Computed values

Compound  Space group  Case  Method  Remark  Result
bare Ru(0001) surface  -  C atom (bonded to 2 C and 2 Co) of intact adsorbed dicobalt hexacarbonyl tert-butylacetylene, coverage 0.63 × 10¹⁴ cm⁻²  PBEsol ΔSCF on r²SCAN+rVV10 geometries  not checked against measurements; partly dissociated, with a bond stretched by over 18%  core-level C 1s binding-energy shift (relative to C bonded to 2 C and 2 Co in gaseous CCTBA, after adding the adsorbate-free surface's work function) -1.85 eV
β-Si3N4  P63/m  Bi on Si's site, charge 0, spin 1/2, about Cs symmetry, nucleus: Si with 4 N at 1.71 to 1.73 Å, 4.22 Å from the atom with the most spin, mean of 2 alike  PBEsol on HSE06 geometries  this charge is never the stable one; the isotropic part lacks core polarization  isotropic part of the ²⁹Si hyperfine tensor -7.44 MHz; ²⁹Si anisotropic HFCC A_aniso (A∥ = A_iso + 2A_aniso) -0.47 MHz
Al grain boundary diffusion along the Σ9 (221)[1-10] symmetric tilt boundary in fcc Rh  -  -  DFT (PBEsol)  the same calculation in r2SCAN missed its lab check  E_m of the Al–vacancy complex on Rh sites, ∥ [1-10] 0.94 eV; E_m of the Al–vacancy complex on Rh sites, ∥ [11-4] 1.03 eV; barrier to aluminum migration by an interstitial or interstitialcy mechanism along [1-10] 0.77 eV; barrier to aluminum migration by an interstitial or interstitialcy mechanism along [11-4] 2.23 eV
As substituting for Ga near the interface between Al2O3 and As-terminated GaAs(001)  -  interface 2 (lower, As-terminated GaAs (001) vs Al2O3), 8.1 Å into GaAs, site with 4 As bonds  HISS  one site in one model; the same calculation in HSE06 missed its lab check  effective U for charge state +1 0.38 eV
reaction CrO2Cl2 + (CH3)2NNH2 → CrO2(CH3N(CH3)NH)Cl + HCl in the gas phase  -  -  r²SCAN-D4//ωB97X-D3(BJ)  the same calculation in ωB97M-V missed its lab check on transition metals' reaction enthalpies  reaction enthalpy ΔH_r (298 K) -33.1 kJ/mol
gaseous SiEt(OMe)  -  name: ethyl(methoxo)silicon  G0W0@ωB97X-D3(BJ)//ωB97X-D3(BJ)  not checked against measurements  E_B of occupied level 11 (numbered from the HOMO, degenerate levels grouped) 20.3 eV; E_B of occupied level 12 (numbered from the HOMO, degenerate levels grouped) 22.6 eV; E_B of occupied level 13 (numbered from the HOMO, degenerate levels grouped) 24.0 eV; E_B of occupied level 14 (numbered from the HOMO, degenerate levels grouped) 31.2 eV
free-standing (10-10) film of 5 cation layers cut from hexagonal (P-3m1) La2O3  -  indexed with a = 3.9 Å, b = 3.9 Å, c = 6.1 Å, no adsorbates  r²SCAN+rVV10  not checked against measurements; the k-mesh can miss a band edge  electron affinity E_ea of the termination with the higher vacuum energy, using the bulk conduction band edge 1.44 eV; electron affinity from the bulk CBM at the surface with the lower vacuum level 1.41 eV
non-crystalline InGaZnO4  -  O atom (bonded to 1 In and 2 Ga; 2.67 Å from the defect) at an O vacancy holding one H (charge -1; as H on metal; the missing O was bonded to 2 In, 1 Ga and 1 Zn; nearest metals In at 1.8 Å, Zn at 1.9 Å, Ga at 2.3 Å, In at 2.6 Å and Zn at 3.0 Å)  LAK on r²SCAN geometries  such values missed their lab check; a learned potential made the glass; it may ionize in a larger cell; metals trap two of the electrons, and in HSE06 such forms are almost never as stable as charge +1  ¹⁷O C_Q 5.74 MHz
the aqueous cleavage of the Si-Si bond of Si(SiH3)3-SiH3 (a cluster model of silicon) by acid hydrolysis with H3O⁺  -  3 further explicit waters, etchant at 1 mol/L, dissociative path  ωB97M-V/SMD//B3LYP-D4  this method missed its lab check; probably too high, as the hydronium must stay beside the bond  ΔG‡ at 25 °C (maximum rise in G from the reactants or any prior minimum) 212.4 kJ/mol; log10 of the reaction rate per bond in 1/s from the Eyring equation at 25 °C with 1 M etchant -24.4; common logarithm of the per-bond second-order rate constant k_2 in L mol⁻¹ s⁻¹ (Eyring theory, 25 °C, infinite dilution) -24.4
gas-phase dissociative electron attachment e⁻ + TeCl(OtBu) → TeCl⁻ + OtBu  -  -  PBE0-D3(BJ)//ωB97X-D3(BJ)  not checked against measurements  E_th (thermochemical, 0 K) -0.05 eV
CH3NCH2 adsorbed on Si-terminated Mo5Si3(110)  -  -  detailed balance with unit sticking on optB88-vdW//rev-vdW-DF2  the same calculation in rev-vdW-DF2 missed its lab check on binding energies  log10 of the thermal desorption rate constant k_des in s⁻¹ at 200 °C -4.9; log10 of the thermal desorption rate constant k_des in s⁻¹ at 300 °C -0.9; log10 of the thermal desorption rate constant k_des in s⁻¹ at 400 °C 2.0
Ta2AlC  P63/mmc  Bi migration by the vacancy mechanism, on Al's site, paired with a vacancy of Al  r2SCAN meta-GGA  this method missed its lab check; may not be converged with the cell's size; diffusion in real samples may be far faster  Q with thermal equilibrium vacancies (relative to bulk Al) 3.01 eV
ZrSi2  Cmcm  free-standing 0.93 nm diameter [100] nanowire, 15 atoms per repeat, as Zr5Si10  RPBE on rescaled r²SCAN geometries  partly reconstructed from the ideal cut; its moments gain little, and may vanish with more k-points  density of states at the Fermi level 0.464 states/(eV atom)
ordered Mg0.125Zn0.875Se  F-43m, No. 216  Sc substitutional on Zn, alloy with ordered site occupancy, 4b crystallographic site with 4 adjacent selenium atoms, 2.47 Å away on average  DD-RSH-CAM  this method missed its lab check on levels  emission bandwidth at 300 K for hole capture by a center of charge 0 0.31 eV
hydroxylated monoclinic HfO2(001), with 7.6 bridging OH per nm², then modified (OH replaced by F: 0.9 per nm²)  -  recoil ejection of F from the surface, 1.06 nm² slab at 0 K, F launched at 9.518 eV along the outward normal from 0.60 Å below the top atom, 2 bonds to substrate Hf, single run  r²SCAN molecular dynamics  the fragment may still share charge with the slab where its flight was stopped  F height change z(5.58 fs) − z(0) 0.54 angstrom; F height change z(11.61 fs) − z(0) 1.07 angstrom; F height change z(17.13 fs) − z(0) 1.52 angstrom; F height change z(24.39 fs) − z(0) 2.05 angstrom; F height change z(32.31 fs) − z(0) 2.59 angstrom; F height change z(39.35 fs) − z(0) 3.03 angstrom
interstitial H in amorphous In-Sn oxide (In:Sn = 1:1)  -  Fermi level at the conduction band minimum, against ½H2  DD-PBE0  a learned potential made the glass; not checked against measurements  σ(E_f) over sites, q = +1 0.23 eV; RMS deviation of the formation energy from its site average (q = -1, q = -1 limited to hydride configurations) 0.28 eV
4H-SiC (P63mc) doped with sulfur to 1.3×10²¹ cm⁻³ (2.78% of the silicon sites)  -  q = 0 dopants repeated periodically, hexagonal site bonded to 4 C, r2SCAN lattice constants of the undoped host, Cₛ site symmetry, spin-orbit omitted  HSE06 on r²SCAN geometries  not checked against measurements; another form is close in energy, and other methods may prefer it  calculated VBM-referenced mean energy of the in-gap impurity band (IB) 1.25 eV; calculated in-gap impurity band minimum (energy above the VBM) 1.02 eV; calculated energy above the VBM of the top of the impurity band in the bandgap 1.43 eV; occupancy of the in-gap impurity band 100 %; weight of the in-gap impurity states on the S site 23 %; degree of localisation of the in-gap impurity band on the atoms neighbouring S 41 %
a shorted capacitor of wurtzite AlN (0001) between Pt(111) electrodes  -  8 cation planes thick, fcc Pt strained to fit the film, single domain, with 1/3 F added for each outermost cation at its top interface, polarized toward the top interface  RPBE on r²SCAN+rVV10 geometries  the same calculation in HSE06 missed its lab check; an electrode reconstructed  φ_Bn at the interface where P points from the electrode into the film 3.01 eV; φ_Bn at the interface where P points from the film into the electrode 2.47 eV; E_F − E_V at the interface that the polarisation points away from 1.31 eV; hole Schottky barrier height with polarization pointing toward the interface 1.85 eV
S diffusion along the Σ11 (332)[1-10] symmetric tilt grain boundary in fcc Cu  -  -  r2SCAN meta-GGA  this method missed its lab check  segregation energy referenced to the solute's lowest-energy site in bulk Cu (negative values favor segregation) -0.68 eV
interstitial O near the interface of SiO2 on Si(001) (model 3)  -  2.4 Å into the amorphous SiO2 from interface 1, bonded to 2 Si at charge 0, bonded to 2 Si at charge -2  HSE06 hybrid DFT  one site in one model; the defect moves or rebonds away from this site; its depth differs with its charge; this method missed its lab check  (-1/-2) charge transition level above the VBM of amorphous SiO2 4.83 eV; trap level (-1/-2) below E_C of a-SiO2 2.65 eV
cluster of 4 Mg atoms on α-cristobalite SiO2(101) terminated by 2.4 OSi(CH3)3 and 2.4 OH groups per square nanometer  -  most stable configuration found, no reaction with the surface  DFT (PBEsol)  the same calculation in r2SCAN+rVV10 missed its lab check; includes a change of depth between the clusters; a cluster changed between flat and heaped in this method; the flat form isn't level  E_frag (2 + 2 atoms, fragments adsorbed) 1.28 eV
Ga on Nb's site in amorphous Ni60Nb40  -  mean over sites  r2SCAN meta-GGA  a learned potential made the glass  Bader charge on the Ga atom -0.08 e; V_B(Ga) 15.1 Å^3; on-site magnetic moment of Ga 0 μ_B; distance between Ga and the closest atom 2.54 angstrom
product complex of the gas-phase silylation Mo(CH2CHCH2)Cp(CO)2 + SiHCl3 → Mo(SiCl3)Cp(CO)2 + CH3CHCH2  -  singlet state  r²SCAN-D4//ωB97X-D3(BJ)  not checked against measurements  enthalpy at 298 K with respect to the infinitely separated reactants -47.1 kJ/mol
α-Al2O3  -  Ga substitutional on Al paired with a La substitutional on Al, charge +2, spin 1, about C1 symmetry, nucleus: La with 10 O at 2.14 to 3.01 Å, part of the defect, 4.19 Å from the atom with the most spin  r²SCAN on HSE06 geometries  -  atomic spin population (Voronoi partitioning) 0.051 electrons